Calculated properties

rutile TiO2 with 2 Ga for Ti and 2 interstitial Li in 8 formula units, lowest arrangement found, stress-free, space group C2 / r2SCAN+rVV10 (remark: not checked against measurements; functionals give different forms of the rutile cell) / average Ti–ligand bond length 1.921 Å / minimum bond length around Ti 1.805 Å / effective number of nearest neighbors around Ti 5.2 / greatest distance of any Ti atom from its ideal site 0.43 Å / average Ga–ligand bond length 1.931 Å / minimum bond length around Ga 1.871 Å
α-PbO2 phase of TiO2 with 4 tin in place of titanium per 8 formula units, one special quasirandom structure, stress-free, space group P1 / r2SCAN+rVV10 (remark: not checked against measurements; the α-PbO2-type cell's phonons weren't tested) / average Ti–ligand bond length 1.952 Å / effective number of nearest neighbors around Ti 5.6 / average Sn–ligand bond length 2.054 Å / effective number of nearest neighbors around Sn 5.9
rutile-phase TiO2 with 1 substitutional Hf on the Ti sublattice per 8-formula-unit supercell, C2/m symmetry, under stress-free conditions / r2SCAN+rVV10 (remark: not checked against measurements) / average Ti–ligand bond length 1.954 Å / minimum bond length around Ti 1.880 Å / effective number of nearest neighbors around Ti 5.8 / greatest distance of any Ti atom from its ideal site 0.14 Å / average Hf–ligand bond length 2.057 Å / minimum bond length around Hf 2.049 Å
brookite TiO2 with 1 Al for Ti and 1 P for Ti in 16 formula units, lowest arrangement found, stress-free, space group P1 / r2SCAN+rVV10 (remark: not checked against measurements; the brookite cell's phonons weren't tested) / average Ti–ligand bond length 1.939 Å / effective number of nearest neighbors around Ti 5.7 / average Al–ligand bond length 1.902 Å / effective number of nearest neighbors around Al 5.9 / average P–ligand bond length 1.725 Å / effective number of nearest neighbors around P 5.9
rutile TiO2 with 1 Sn for Ti in 8 formula units, (110) film clamped to the lattice of RuO2, space group C2/m / r2SCAN+rVV10 (remark: not checked against measurements) / average Ti–ligand bond length 1.959 Å / minimum bond length around Ti 1.861 Å / effective number of nearest neighbors around Ti 5.8 / greatest distance of any Ti atom from its ideal site 0.15 Å / average Sn–ligand bond length 2.041 Å / minimum bond length around Sn 1.981 Å
anatase cell of 8 TiO2 units in which magnesium replaces 2 of the titanium atoms and 2 oxygen atoms are missing, lowest-energy configuration found, zero stress, space group P21 / r2SCAN+rVV10 (remark: not checked against measurements; the anatase cell is probably only metastable; the anatase cell is partly reconstructed) / average Ti–ligand bond length 1.875 Å / effective number of nearest neighbors around Ti 4.6 / average Mg–ligand bond length 2.073 Å / effective number of nearest neighbors around Mg 5.4
α-PbO2 phase of TiO2 with 1 P substituting for Ti and 1 N for O per 8-formula-unit cell, lowest-energy configuration found, zero stress, space group P1 / r2SCAN+rVV10 (remark: not checked against measurements; the α-PbO2-type cell's phonons weren't tested) / average Ti–ligand bond length 1.930 Å / effective number of nearest neighbors around Ti 5.2 / average P–ligand bond length 1.592 Å / effective number of nearest neighbors around P 3.9
rutile TiO2, (110) film clamped to the lattice of WO2, space group Imma / r2SCAN+rVV10 (remark: not checked against measurements) / average Ti–ligand bond length 1.914 Å / minimum bond length around Ti 1.807 Å / effective number of nearest neighbors around Ti 5.4 / greatest distance of any Ti atom from its ideal site 0.28 Å / greatest distance of any O atom from its ideal site 0.04 Å
superlattice of alternating (110) layers of perovskite SrTiO3 and LaAlO3, 1 and 1 cation planes in turn, stress-free, space group Pmma / r2SCAN+rVV10 (remark: not checked against measurements) / average Ti–ligand bond length 1.938 Å / minimum bond length around Ti 1.935 Å / effective number of nearest neighbors around Ti 6 / greatest distance of any Ti atom from its ideal site 0.00 Å / greatest distance of any O atom from its ideal site 0.22 Å
TiO2 in the rutile structure with Ti partially replaced by Al and Ta (1 and 1, respectively, in 8 formula units), most energetically favorable configuration examined, (110) film with +2% biaxial misfit strain, symmetry P1 / r2SCAN+rVV10 (remark: not checked against measurements; for one orientation of the dopants) / average Ti–ligand bond length 1.961 Å / minimum bond length around Ti 1.828 Å / effective number of nearest neighbors around Ti 5.7 / greatest distance of any Ti atom from its ideal site 0.18 Å / average Al–ligand bond length 1.938 Å / minimum bond length around Al 1.898 Å
TiO2 in the rutile structure with Ti partially replaced by Ga and Mo (2 and 1, respectively, in 8 formula units), most stable configuration found, fully relaxed cell, orthorhombic Imm2 / r2SCAN+rVV10 (remark: not checked against measurements) / average Ti–ligand bond length 1.937 Å / minimum bond length around Ti 1.828 Å / effective number of nearest neighbors around Ti 5.6 / greatest distance of any Ti atom from its ideal site 0.19 Å / average Mo–ligand bond length 1.881 Å / minimum bond length around Mo 1.790 Å
TiO2 (anatase, 16 f.u.) with Ti partially replaced by 1 Mg and 2 Ta, lowest-energy configuration found, relaxed to zero stress, space group P-4m2 / r2SCAN+rVV10 (remark: not checked against measurements) / average Ti–ligand bond length 1.947 Å / effective number of nearest neighbors around Ti 5.9 / average Mg–ligand bond length 2.021 Å / effective number of nearest neighbors around Mg 5.7 / average Ta–ligand bond length 1.969 Å / effective number of nearest neighbors around Ta 5.9
anatase TiO2 with 5 Ti replaced by Ge in a supercell of 8 formula units, one special quasirandom structure, stress-free, space group P2 / r2SCAN+rVV10 (remark: not checked against measurements) / average Ti–ligand bond length 1.938 Å / minimum bond length around Ti 1.913 Å / effective number of nearest neighbors around Ti 6 / greatest distance of any Ti atom from its ideal site 0.03 Å / average Ge–ligand bond length 1.892 Å / minimum bond length around Ge 1.872 Å
TiO2 (anatase, 8 f.u.) with Ti partially replaced by 1 Ga and 1 Ta, lowest-energy configuration found, relaxed to zero stress, space group P-42m / r2SCAN+rVV10 (remark: not checked against measurements) / average Ti–ligand bond length 1.947 Å / effective number of nearest neighbors around Ti 5.9 / average Ga–ligand bond length 1.965 Å / effective number of nearest neighbors around Ga 5.9 / average Ta–ligand bond length 1.971 Å / effective number of nearest neighbors around Ta 5.9
anatase-phase TiO2 with 1 Ti replaced by La and 1 O replaced by F in a cell of 8 formula units, most stable configuration found, cell and ions fully relaxed, Cm symmetry / r2SCAN+rVV10 (remark: not checked against measurements) / average Ti–ligand bond length 1.938 Å / effective number of nearest neighbors around Ti 5.8 / average La–ligand bond length 2.350 Å / effective number of nearest neighbors around La 5.7
(100)-oriented 180° domain wall in tetragonal PbTiO3, out-of-plane-polarized, biaxial in-plane strain ε∥ = -1% / r2SCAN+rVV10 / average bond length of Ti in the domain interior 1.921 Å / average bond length of Pb in the domain interior 2.632 Å / avg. Ti bond length, DW region 1.919 Å / avg. Pb bond length, DW region 2.847 Å / mean bond length of Pb at the moving wall's transition state 2.829 Å / mean bond length of Ti at the moving wall's transition state 2.003 Å
anatase TiO2:Al (2 Al replacing Ti, 1 O vacancy, 16-formula-unit cell), one special quasirandom structure, stress-free, space group P1 / r2SCAN+rVV10 (remark: not checked against measurements) / average Ti–ligand bond length 1.932 Å / minimum bond length around Ti 1.777 Å / effective number of nearest neighbors around Ti 5.7 / greatest distance of any Ti atom from its ideal site 0.26 Å / average Al–ligand bond length 1.868 Å / minimum bond length around Al 1.779 Å
anatase TiO2:Ga (2 Ga replacing Ti, 1 O vacancy, 12-formula-unit cell), lowest-energy configuration found, relaxed to zero stress, space group C2/m / r2SCAN+rVV10 (remark: not checked against measurements) / average Ti–ligand bond length 1.932 Å / minimum bond length around Ti 1.794 Å / effective number of nearest neighbors around Ti 5.7 / greatest distance of any Ti atom from its ideal site 0.27 Å / average Ga–ligand bond length 1.903 Å / minimum bond length around Ga 1.857 Å
TiO2 (anatase, 8 f.u.) with Ti partially replaced by 1 Zn and 2 Sb, lowest-energy configuration found, zero stress, space group P2 / r2SCAN+rVV10 (remark: not checked against measurements) / average Ti–ligand bond length 1.945 Å / effective number of nearest neighbors around Ti 5.7 / average Sb–ligand bond length 1.970 Å / effective number of nearest neighbors around Sb 6 / average Zn–ligand bond length 2.071 Å / effective number of nearest neighbors around Zn 5.7
TiO2/SiO2 superlattice (rutile phase, (001) stacking), 3 and 1 cation planes in turn, stress-free, space group Amm2 / r2SCAN+rVV10 (remark: not checked against measurements) / average Ti–ligand bond length 1.942 Å / minimum bond length around Ti 1.879 Å / effective number of nearest neighbors around Ti 5.8 / greatest distance of any Ti atom from its ideal site 0.17 Å / average Si–ligand bond length 1.798 Å / minimum bond length around Si 1.780 Å
TiO2/ZrO2 superlattice (rutile phase, (001) stacking), fully relaxed C2/c cell, repeat of 2 + 1 cation layers / r2SCAN+rVV10 (remark: not checked against measurements; the rutile cell can't hold a distortion that may lower it; its symmetry isn't settled) / average Ti–ligand bond length 1.962 Å / minimum bond length around Ti 1.919 Å / effective number of nearest neighbors around Ti 5.9 / greatest distance of any Ti atom from its ideal site 0.07 Å / average Zr–ligand bond length 2.086 Å / minimum bond length around Zr 2.074 Å
TiO2 in the rutile structure with Ti partially replaced by Sc and P (1 and 1, respectively, in 8 formula units), most stable configuration found, cell and ions fully relaxed, Cm symmetry / r2SCAN+rVV10 (remark: not checked against measurements) / average Ti–ligand bond length 1.940 Å / minimum bond length around Ti 1.829 Å / effective number of nearest neighbors around Ti 5.6 / greatest distance of any Ti atom from its ideal site 0.15 Å / average P–ligand bond length 1.659 Å / minimum bond length around P 1.578 Å
TiO2 (anatase, 16 f.u.) with Ti partially replaced by 2 Al and 1 Mo, lowest-energy configuration found, relaxed to zero stress, space group P-4m2 / r2SCAN+rVV10 (remark: not checked against measurements) / average Ti–ligand bond length 1.941 Å / minimum bond length around Ti 1.891 Å / effective number of nearest neighbors around Ti 5.9 / greatest distance of any Ti atom from its ideal site 0.08 Å / average Al–ligand bond length 1.905 Å / minimum bond length around Al 1.880 Å
rutile-phase TiO2 with 1 substitutional Ge on the Ti sublattice per 8-formula-unit supercell, C2/m symmetry, under stress-free conditions / r2SCAN+rVV10 (remark: not checked against measurements) / average Ti–ligand bond length 1.950 Å / minimum bond length around Ti 1.883 Å / effective number of nearest neighbors around Ti 5.9 / greatest distance of any Ti atom from its ideal site 0.10 Å / average Ge–ligand bond length 1.904 Å / minimum bond length around Ge 1.888 Å
brookite TiO2 with 2 Gd for Ti and 1 O vacancy in 8 formula units, lowest arrangement found, stress-free, space group P-1 / r2SCAN+rVV10 (remark: not checked against measurements; the brookite cell is partly reconstructed; the brookite cell's phonons weren't tested) / average Ti–ligand bond length 1.915 Å / effective number of nearest neighbors around Ti 5 / average Gd–ligand bond length 2.319 Å / effective number of nearest neighbors around Gd 6.9
α-PbO2-type (TiO2)_8 cell with In occupying 1 and P occupying 1 of the Ti positions, lowest-energy configuration found, zero stress, space group P1 / r2SCAN+rVV10 (remark: not checked against measurements; the α-PbO2-type cell's phonons weren't tested) / average Ti–ligand bond length 1.916 Å / effective number of nearest neighbors around Ti 4.9 / average P–ligand bond length 1.563 Å / effective number of nearest neighbors around P 4 / average In–ligand bond length 2.152 Å / effective number of nearest neighbors around In 5.7
rutile TiO2 with 2 In for Ti and 2 Sb for Ti in 8 formula units, lowest arrangement found, stress-free, space group C2/m / r2SCAN+rVV10 (remark: not checked against measurements) / average Ti–ligand bond length 1.963 Å / minimum bond length around Ti 1.888 Å / effective number of nearest neighbors around Ti 5.8 / greatest distance of any Ti atom from its ideal site 0.07 Å / average In–ligand bond length 2.123 Å / minimum bond length around In 2.122 Å
anatase-phase TiO2 with 1 Ti replaced by Al and 1 O replaced by F in a cell of 8 formula units, most stable configuration found, cell and ions fully relaxed, Cm symmetry / r2SCAN+rVV10 (remark: not checked against measurements) / average Ti–ligand bond length 1.938 Å / minimum bond length around Ti 1.811 Å / effective number of nearest neighbors around Ti 5.8 / greatest distance of any Ti atom from its ideal site 0.16 Å / average Al–ligand bond length 1.883 Å / minimum bond length around Al 1.845 Å
TiO2 (anatase, 8 f.u.) with Ti partially replaced by 1 Y and 1 P, most stable configuration found, cell and ions fully relaxed, Cm symmetry / r2SCAN+rVV10 (remark: not checked against measurements; the anatase cell is partly reconstructed) / average Ti–ligand bond length 1.922 Å / effective number of nearest neighbors around Ti 5.4 / average Y–ligand bond length 2.279 Å / effective number of nearest neighbors around Y 6.7 / average P–ligand bond length 1.616 Å / effective number of nearest neighbors around P 4.6
rutile-phase TiO2 with 1 substitutional Si on the Ti sublattice per 8-formula-unit supercell, C2/m film in (110) orientation, strained -2% along both in-plane directions / r2SCAN+rVV10 (remark: not checked against measurements; for one orientation of the dopants) / average Ti–ligand bond length 1.916 Å / minimum bond length around Ti 1.836 Å / effective number of nearest neighbors around Ti 5.6 / greatest distance of any Ti atom from its ideal site 0.23 Å / average Si–ligand bond length 1.791 Å / minimum bond length around Si 1.774 Å
α-PbO2 phase of TiO2 with 1 Nd substituting for Ti and 1 F for O per 8-formula-unit cell, lowest-energy configuration found, zero stress, space group P1 / r2SCAN+rVV10 (remark: not checked against measurements; the α-PbO2-type cell is partly reconstructed; the α-PbO2-type cell's phonons weren't tested) / average Ti–ligand bond length 1.948 Å / effective number of nearest neighbors around Ti 5.6 / average Nd–ligand bond length 2.389 Å / effective number of nearest neighbors around Nd 7.2
α-PbO2-type (TiO2)_8 cell with Y occupying 1 and V occupying 1 of the Ti positions, lowest-energy configuration found, zero stress, space group P1 / r2SCAN+rVV10 (remark: not checked against measurements; the α-PbO2-type cell is partly reconstructed; the α-PbO2-type cell's phonons weren't tested) / average Ti–ligand bond length 1.936 Å / effective number of nearest neighbors around Ti 5.3 / average V–ligand bond length 1.771 Å / effective number of nearest neighbors around V 4.2 / average Y–ligand bond length 2.219 Å / effective number of nearest neighbors around Y 5.9